Calculated properties

Within RPBE on rescaled rev-vdW-DF2 geometries, one iodine atom incorporated on the nickel sublattice of NiAl at 4.2 Å below the Al/Ni-terminated (110) face (remark: the same calculation in rev-vdW-DF2 missed its lab check on pure metals) is found to have a substitution energy (I taken from gaseous HI minus ½ H2, Ni returned to ferromagnetic solid Ni) of 6.39 eV.
Within rev-vdW-DF2, S in place of one Ta atom 4.0 Å below the Al-terminated Al3Ta(110) surface (S relaxes off the site) (remark: this method missed its lab check on pure metals) is found to have a substitution energy (S taken from gaseous H2S minus H2, Ta returned to solid Ta) of 1.19 eV.
N in place of one Ni atom in the top plane of the ferromagnetic Ni(111) surface (N relaxes off the site) was studied in RPBE on rescaled rev-vdW-DF2 geometries (remark: the same calculation in rev-vdW-DF2 missed its lab check on pure metals; metastable, as the impurity lies lower away from the site), where its substitution energy (N taken from gaseous NH3 minus 3/2 H2, Ni returned to ferromagnetic solid Ni) equals 2.20 eV and its segregation energy (from the like site 4.0 Å deep, negative if this site is favored) equals -0.78 eV.
As in place of one Si atom 4.2 Å below the Ru/Si-terminated CsCl-type RuSi(110) surface was studied in r²SCAN+rVV10 on rescaled rev-vdW-DF2 geometries (remark: the same calculation in rev-vdW-DF2 missed its lab check on pure metals), where its substitution energy (As taken from gaseous AsH3 minus 3/2 H2, Si returned to solid Si) equals 1.00 eV.
I_Si in the topmost plane of tetragonal MoSi₂(112) (Si termination) (I relaxes off the site) was studied in r²SCAN+rVV10 on rescaled rev-vdW-DF2 geometries (remark: the same calculation in rev-vdW-DF2 missed its lab check on pure metals), where its substitution energy (I taken from gaseous HI minus ½ H2, Si returned to solid Si) equals -0.57 eV and its segregation energy (from the like site 4.4 Å deep, negative if this site is favored) equals -4.71 eV.
Within RPBE on rescaled rev-vdW-DF2 geometries, one Sn atom filling a monovacancy 5.2 Å beneath the Rh(110) surface (remark: the same calculation in rev-vdW-DF2 missed its lab check on pure metals; run without spin, though it may be magnetic) is found to have a substitution energy (Sn taken from solid α-Sn, Rh returned to solid Rh) of -0.51 eV.
one Cl atom filling a monovacancy 2.2 Å beneath the Ti(0001) surface (Cl relaxes off the site) was studied in r²SCAN+rVV10 on rescaled rev-vdW-DF2 geometries (remark: the same calculation in rev-vdW-DF2 missed its lab check on pure metals; magnetic, but relaxed without spin; a whole plane shifted sideways, so it may depend on the slab's size; metastable, as a structure with a displaced host atom lies lower), where its substitution energy (Cl taken from gaseous HCl minus ½ H2, Ti returned to solid Ti) equals 0.75 eV.
P substituting for one Ti atom 1.3 Å beneath the Si-terminated (021) surface of C49-TiSi₂ (axes a < c < b, P relaxes off the site) was studied in rev-vdW-DF2 (remark: this method missed its lab check on pure metals; the real surface would probably be partly covered by its own adatoms; metastable, as the impurity lies lower away from the site), where its substitution energy (P taken from gaseous PH3 minus 3/2 H2, Ti returned to solid Ti) equals 2.12 eV.
Within rev-vdW-DF2, Sn in place of one Si atom 4.2 Å below the Si-terminated TaSi2(10-12) surface (remark: this method missed its lab check on pure metals) is found to have a substitution energy (Sn taken from solid α-Sn, Si returned to solid Si) of 1.65 eV.
Within r²SCAN+rVV10 on rescaled rev-vdW-DF2 geometries, Mg in place of one Ru atom 4.2 Å below the Ru(0001) surface (remark: the same calculation in rev-vdW-DF2 missed its lab check on pure metals) is found to have a substitution energy (Mg taken from solid Mg, Ru returned to solid Ru) of 0.69 eV.
Within r²SCAN+rVV10 on rescaled rev-vdW-DF2 geometries, one Ru atom filling a monovacancy 4.6 Å beneath the Pt(111) surface (remark: the same calculation in rev-vdW-DF2 missed its lab check on pure metals) is found to have a substitution energy (Ru taken from solid Ru, Pt returned to solid Pt) of 0.00 eV.
Within rev-vdW-DF2, a single O-for-Cu substitution 3.5 Å under the terminating Al plane of θ-CuAl₂(001) (O relaxes off the site) (remark: this method missed its lab check on pure metals; metastable, as the impurity lies lower away from the site) is found to have a substitution energy (O taken from gaseous H2O minus H2, Cu returned to solid Cu) of 0.12 eV.
substitutional As at the Si site 3.4 Å below the Si/Ti-terminated TiSi(210) surface (axes b < c < a) was studied in RPBE on rescaled rev-vdW-DF2 geometries (remark: the same calculation in rev-vdW-DF2 missed its lab check on pure metals), where its substitution energy (As taken from gaseous AsH3 minus 3/2 H2, Si returned to solid Si) equals -0.01 eV and its segregation energy (from the like site 5.0 Å deep, negative if this site is favored) equals 0.00 eV.
Within r²SCAN+rVV10 on rescaled rev-vdW-DF2 geometries, Al_Mo in Mo₃Si(110) (Si-terminated, site depth 0.6 Å) (remark: the same calculation in rev-vdW-DF2 missed its lab check on pure metals) is found to have a substitution energy (Al taken from solid Al, Mo returned to solid Mo) of 0.21 eV and a segregation energy (from the like site 4.1 Å deep, negative if this site is favored) of -0.52 eV.
Hf in place of one Cu atom in the top plane of the Cu(100) surface was studied in BEEF-vdW on rescaled rev-vdW-DF2 geometries (remark: the same calculation in rev-vdW-DF2 missed its lab check on pure metals), where its substitution energy (Hf taken from solid Hf, Cu returned to solid Cu) equals 0.68 eV and its segregation energy (from the like site 5.4 Å deep, negative if this site is favored) equals 0.50 eV.
one fluorine atom incorporated on the titanium sublattice of Ti₅Si₃ at 5.1 Å below the Si/Ti-terminated (0001) face (F relaxes off the site) was studied in rev-vdW-DF2 (remark: this method missed its lab check on pure metals), where its substitution energy (F taken from gaseous HF minus ½ H2, Ti returned to solid Ti) equals 1.48 eV.
Within RPBE on rescaled rev-vdW-DF2 geometries, Ru in place of one Ni atom 4.4 Å below the Ni-terminated δ-Ni2Si(100) surface (axes b < a < c) (remark: the same calculation in rev-vdW-DF2 missed its lab check on pure metals; the clean slab may be magnetic) is found to have a substitution energy (Ru taken from solid Ru, Ni returned to ferromagnetic solid Ni) of 0.19 eV.
Within BEEF-vdW on rescaled rev-vdW-DF2 geometries, Cl in place of one W atom in the top plane of the W(110) surface (Cl relaxes off the site) (remark: the same calculation in rev-vdW-DF2 missed its lab check on pure metals) is found to have a substitution energy (Cl taken from gaseous HCl minus ½ H2, W returned to solid W) of -0.42 eV and a segregation energy (from the like site 4.4 Å deep, negative if this site is favored) of -5.68 eV.
C_Ir in IrSi(011) (Si-terminated, site depth 3.5 Å) (axes b < a < c, C relaxes off the site) was studied in r²SCAN+rVV10 on rescaled rev-vdW-DF2 geometries (remark: the same calculation in rev-vdW-DF2 missed its lab check on pure metals; a whole plane shifted sideways, so it may depend on the slab's size), where its substitution energy (C taken from gaseous CH4 minus 2 H2, Ir returned to solid Ir) equals 4.49 eV.
Mo in place of one Pd atom 2.3 Å below the Pd(111) surface was studied in RPBE on rescaled rev-vdW-DF2 geometries (remark: the same calculation in rev-vdW-DF2 missed its lab check on pure metals), where its substitution energy (Mo taken from solid Mo, Pd returned to solid Pd) equals -1.29 eV and its segregation energy (from the like site 4.5 Å deep, negative if this site is favored) equals -0.17 eV.
C in place of one Ir atom 4.4 Å below the Ir(111) surface (C relaxes off the site) was studied in r²SCAN+rVV10 on rescaled rev-vdW-DF2 geometries (remark: the same calculation in rev-vdW-DF2 missed its lab check on pure metals), where its substitution energy (C taken from gaseous CH4 minus 2 H2, Ir returned to solid Ir) equals 4.82 eV.
N in place of one Al atom 2.4 Å below the Al(111) surface (N relaxes off the site) was studied in rev-vdW-DF2 (remark: this method missed its lab check on pure metals; metastable, as a structure with a displaced host atom lies lower), where its substitution energy (N taken from gaseous NH3 minus 3/2 H2, Al returned to solid Al) equals 0.80 eV and its segregation energy (from the like site 4.7 Å deep, negative if this site is favored) equals -0.01 eV.
Mo in place of one Al atom 1.1 Å below the Al-terminated Al3Ti(110) surface was studied in rev-vdW-DF2 (remark: this method missed its lab check on pure metals), where its substitution energy (Mo taken from solid Mo, Al returned to solid Al) equals 0.62 eV and its segregation energy (from the like site 4.0 Å deep, negative if this site is favored) equals -0.20 eV.
Ge in place of one Co atom 3.0 Å below the Co/Si-terminated CoSi(100) surface was studied in RPBE on rescaled rev-vdW-DF2 geometries (remark: the same calculation in rev-vdW-DF2 missed its lab check on pure metals; the clean slab may be magnetic; metastable, as a structure with a displaced host atom lies over 1 eV lower), where its substitution energy (Ge taken from solid Ge, Co returned to ferromagnetic solid Co) equals 2.87 eV.